Simulation summary

## monoclinic ZrPtS₄ [No. 10]
PET-OMAD-S+D3(BJ) (machine-learned potential) results
modulus of rigidity (Hill average): 29.29 GPa
Hill-averaged Young's modulus: 74.08 GPa

## rhombohedral CdRuPBi [No. 160]
PET-OMAD-S (machine-learned potential) results
modulus of rigidity (Hill average): 12.62 GPa
Hill-averaged Young's modulus: 35.75 GPa
elastic constant C11: 94.56 GPa
elastic constant C12: 61.16 GPa
elastic constant C13: 62.56 GPa
elastic constant C33: 84.57 GPa

## half-Heusler ScNiSb
DFT-PBEsol results
modulus of rigidity (Hill average): 72.42 GPa
Hill-averaged Young's modulus: 179.4 GPa
elastic constant C11: 216.7 GPa
elastic constant C12: 63.56 GPa
elastic constant C44: 69.79 GPa

## trigonal Cd₅HgS₅Se [No. 157]
PET-OMat-S (machine-learned potential) results
modulus of rigidity (Hill average): 16.44 GPa
Hill-averaged Young's modulus: 44.50 GPa
elastic constant C11: 73.57 GPa
elastic constant C12: 42.51 GPa
elastic constant C13: 35.13 GPa
elastic constant C33: 83.32 GPa

## Sb4SeTe5 [C2/m]
PBE+D3(BJ) results
modulus of rigidity (Hill average): 25.16 GPa
Hill-averaged Young's modulus: 62.24 GPa
VRH Poisson's ratio: 0.237
polycrystalline longitudinal sound velocity: 3.341 km/s
transverse elastic wave velocity in the polycrystal: 1.962 km/s
elastic Debye temperature θ_D: 207.1 K

## Li2Zn2NP [R3m]
SevenNet-0 (machine-learned potential) results
modulus of rigidity (Hill average): 16.28 GPa
Hill-averaged Young's modulus: 45.34 GPa
elastic constant C11: 83.05 GPa
elastic constant C12: 68.48 GPa
elastic constant C13: 51.00 GPa
elastic constant C33: 128.8 GPa

## rhombohedral Sc₂CuO₄ [No. 160]
SevenNet-l3i5 (machine-learned potential) results
remark: doubtful: it relaxed to a cell whose proportions differ from the given one's by over 8%
modulus of rigidity (Hill average): 41.14 GPa
Hill-averaged Young's modulus: 113.3 GPa
elastic constant C11: 234.6 GPa
elastic constant C12: 156.4 GPa
elastic constant C13: 112.4 GPa
elastic constant C33: 179.2 GPa

## monoclinic Al₂PAs [No. 8]
PET-OMat-S (machine-learned potential) results
modulus of rigidity (Hill average): 42.41 GPa
Hill-averaged Young's modulus: 106.8 GPa
VRH Poisson's ratio: 0.259
Vickers hardness H_V from an empirical formula: 6.404 GPa
polycrystalline longitudinal sound velocity: 6.597 km/s
transverse elastic wave velocity in the polycrystal: 3.762 km/s

## hexagonal ZrMn₆Al₃As₃ [No. 187]
PET-OMat-S (machine-learned potential) results
modulus of rigidity (Hill average): 94.56 GPa
Hill-averaged Young's modulus: 230.6 GPa
elastic constant C11: 284.9 GPa
elastic constant C12: 94.69 GPa
elastic constant C13: 49.07 GPa
elastic constant C33: 279.7 GPa

## AlWCo6 [P-6m2]
PET-OMat-S (machine-learned potential) results
modulus of rigidity (Hill average): 88.68 GPa
Hill-averaged Young's modulus: 230.7 GPa
elastic constant C11: 319.3 GPa
elastic constant C12: 151.6 GPa
elastic constant C13: 106.7 GPa
elastic constant C33: 369.2 GPa

## KAg2PS4 [I-42m]
MACE-MPA-0 (machine-learned potential) results
modulus of rigidity (Hill average): 11.71 GPa
Hill-averaged Young's modulus: 31.46 GPa
elastic constant C11: 61.33 GPa
elastic constant C12: 37.29 GPa
elastic constant C13: 28.19 GPa
elastic constant C33: 29.11 GPa

## tetragonal Zn₃SeTe₂ [No. 119]
SevenNet-0 (machine-learned potential) results
modulus of rigidity (Hill average): 16.76 GPa
Hill-averaged Young's modulus: 44.86 GPa
elastic constant C11: 72.28 GPa
elastic constant C12: 26.47 GPa
elastic constant C13: 39.40 GPa
elastic constant C33: 62.02 GPa

## rutile TiO₂ [No. 136]
MACE-MPA-0+D3(BJ) (machine-learned potential) results
modulus of rigidity (Hill average): 99.84 GPa
Hill-averaged Young's modulus: 258.2 GPa
relative energy vs. the P3121 polymorph: -123.0 meV per atom
VRH Poisson's ratio: 0.293
lab value: shear modulus = 109.48 GPa (rutile, single crystal, 298 K, Hill average from single-crystal constants, Brillouin scattering), Young's modulus = 283 GPa (rutile, ceramic), Poisson's ratio = 0.28 (rutile)

## trigonal SrMg₂Bi₂ [No. 164]
PET-MAD-S 1.6 (machine-learned potential) results
modulus of rigidity (Hill average): 22.52 GPa
Hill-averaged Young's modulus: 55.24 GPa
elastic constant C11: 65.23 GPa
elastic constant C12: 21.08 GPa
elastic constant C13: 17.37 GPa
elastic constant C33: 61.08 GPa

## hexagonal WMoTe₄ [No. 187]
rev-vdW-DF2 results
modulus of rigidity (Hill average): 32.18 GPa
Hill-averaged Young's modulus: 76.26 GPa
elastic constant C11: 130.5 GPa
elastic constant C12: 28.75 GPa
elastic constant C13: 11.84 GPa

## rhombohedral Ga₃AlS₆ [No. 146]
MACE-MPA-0 (machine-learned potential) results
modulus of rigidity (Hill average): 23.28 GPa
Hill-averaged Young's modulus: 64.18 GPa
elastic constant C11: 141.1 GPa
elastic constant C12: 85.22 GPa
elastic constant C13: 49.05 GPa
elastic constant C33: 146.8 GPa

## BC8 Si
SCC-DFTB (tight binding) results
modulus of rigidity (Hill average): 55.54 GPa
Hill-averaged Young's modulus: 140.7 GPa
elastic constant C11: 190.6 GPa
elastic constant C12: 55.58 GPa
elastic constant C44: 48.73 GPa
VRH Poisson's ratio: 0.267
lab value: Si (Fd-3m): shear modulus = 68.9 GPa, Young's modulus = 162 GPa, Poisson's ratio = 0.28 (298 K)

## tetragonal NaLiCl₂ [No. 123]
DFT-PBEsol results
modulus of rigidity (Hill average): 18.24 GPa
Hill-averaged Young's modulus: 45.42 GPa
elastic constant C11: 53.02 GPa
elastic constant C12: 21.53 GPa
elastic constant C13: 14.58 GPa

## trigonal MgGeN₂ [No. 156], keeping the MgSiN₂ lattice
DFT (LDA) results
modulus of rigidity (Hill average): 81.61 GPa
Hill-averaged Young's modulus: 216.6 GPa
elastic constant C11: 350.1 GPa
elastic constant C12: 158.4 GPa
elastic constant C13: 116.0 GPa

## calcite-type InBO₃ [No. 167]
r2SCAN+rVV10 results
modulus of rigidity (Hill average): 78.17 GPa
Hill-averaged Young's modulus: 204.8 GPa
elastic constant C11: 344.6 GPa
elastic constant C12: 148.5 GPa
elastic constant C13: 124.0 GPa

## rock-salt CoO
rigid-ion Morse (force field) results
remark: not the ground state
modulus of rigidity (Hill average): 94.48 GPa
Hill-averaged Young's modulus: 236.7 GPa
elastic constant C11: 264.0 GPa
elastic constant C12: 107.1 GPa
elastic constant C44: 106.9 GPa
VRH Poisson's ratio: 0.253
lab value: shear modulus = 69.5 GPa (rock salt, single crystal, 295 K, Hill average from single-crystal constants, ultrasonic pulse), Young's modulus = 186 GPa (cubic, polycrystal, 293 K), C11 = 260 GPa (298 K), C12 = 146.99 GPa (single crystal, 298 K), C44 = 80 GPa (NaCl structure, single crystal), Poisson's ratio = 0.332 (cubic, 293 K, polycrystal average from single-crystal data)

## rhombohedral Sc₃YAlN₅ [No. 160]
MACE-MPA-0 (machine-learned potential) results
modulus of rigidity (Hill average): 131.6 GPa
Hill-averaged Young's modulus: 321.2 GPa
elastic constant C11: 369.6 GPa
elastic constant C12: 113.9 GPa
elastic constant C13: 84.77 GPa
elastic constant C33: 419.0 GPa

## orthorhombic VRu₂IrO₈ [No. 35]
PET-OMat-S (machine-learned potential) results
modulus of rigidity (Hill average): 102.2 GPa
Hill-averaged Young's modulus: 266.8 GPa

## trigonal HgZn₂SeTe₂ [No. 156]
PET-OMAD-S (machine-learned potential) results
modulus of rigidity (Hill average): 19.25 GPa
Hill-averaged Young's modulus: 51.04 GPa
elastic constant C11: 79.28 GPa
elastic constant C12: 35.16 GPa
elastic constant C13: 30.66 GPa
elastic constant C33: 87.83 GPa